## Hf$_3$Ti$_3$CoSeS in P$\bar{6}$
MACE-MPA-0 (machine-learned potential) results
shear modulus (Hill average): 55.82 GPa
Young's modulus (Hill average): 147.6 GPa
elastic constant C11: 196.4 GPa
elastic constant C12: 94.33 GPa
elastic constant C13: 114.1 GPa
elastic constant C33: 213.1 GPa